First-principles data

RbF2 (I4/mmm, #139), Sr_{Rb} center, on 1 of 8 sublattice sites
functional: r²SCAN+D3(BJ)+SOC
ΔE_sub: -6.37 eV

ordered Ti2PdSi0.5Ge1.5 (Amm2, #38)
functional: PET-OMAD-S (machine-learned potential)
Hill shear modulus: 71.20 GPa
modulus of elasticity (Hill average): 183.1 GPa
highest zone-center phonon frequency of the computed cell: 383.7 1/cm
ΔH_mix relative to Ti2PdSi2 (P4/mbm) and Ti2PdGe2 (P4/mbm): 0.876 meV/atom
Voigt-Reuss-Hill Poisson ratio ν_VRH: 0.286
longitudinal acoustic velocity (polycrystalline average): 5.772 km s⁻¹

MgCa5Te5S (Cm, #8)
functional: HSE06 hybrid DFT
remark: doubtful: it includes the strain energy of another functional's geometry
enthalpy of formation: -1.72 eV atom⁻¹

orthorhombic magnesium metasilicate perovskite
functional: SCAN+rVV10
theoretical largest eigenvalue gap in the neighborhood of the Fermi level: 6.912 eV
theoretical energy of the lowest unoccupied state relative to the highest occupied state: 6.912 eV
expt.: MgSiO3 (enstatite, Pbca): band gap 8.8 eV (300 K, normal-incidence specular reflectance)